DFT results

ωB97M-V/SMD//B3LYP-D4 run on reaction intermediate for In–P bond cleavage by OH⁻ in the InP cluster model In(OH)2(H2O)-PH2 in aqueous solution, 6 further explicit waters, etchant at 1 mol/L, hydrolysis; at this point: with the bond broken and no new group other than water on the metal finished: IAO charge on the central In atom = 1.54 e, IAO partial charge of the leaving phosphorus atom = -0.67 e